compound	case	functional	remark	result
atomic H adsorbed on Al/Sc-terminated Al3Sc(111) precovered with 3.0 (Cp) per nm²	periodic surface cell of 2.03 square nanometres	rev-vdW-DF2	the surface itself rearranges; may include a further rebuilding of the surface	shortest bond from adsorbate H to surface Al 1.90 Å; shortest bond from adsorbate H to surface Sc 2.04 Å
hydrogen adatom on Al-terminated RuAl(100) bearing 11.2 preadsorbed hydrogen atoms per square nanometre	periodic surface cell of 1.61 square nanometres	rev-vdW-DF2	-	shortest bond from adsorbate H to surface Al 1.59 Å
AlH(CH3)2 adsorbed on an aluminum-terminated Al3Ti(110) slab precovered with 8.6 bromine atoms per nm²	periodic surface cell of 1.4 square nanometres	rev-vdW-DF2	the surface itself rearranges; the layer rearranges into a lower form than its reference; an adsorbed state may be short-lived; the layer has a lower arrangement that the search missed; may include a further rebuilding of the surface	shortest bond from adsorbate H to surface Al 1.69 Å; Al-C bond length within the adsorbate 1.96 Å; Al-H bond length within the adsorbate 1.75 Å